Computed values

compound; symmetry; functional; result
ZrRuAl2; F-43m; PBEsol+DMFT; "largest long-lived d-shell local moment in the paramagnetic state 0.048 μ_B; highest instantaneous on-site magnetic moment of the d electrons 1.477 μ_B"
HfVSe2Te2; P-3m1; PBEsol+DMFT; "largest long-lived d-shell local moment in the paramagnetic state 1.457 μ_B; highest instantaneous on-site magnetic moment of the d electrons 2.153 μ_B; m*/m_band 2.340"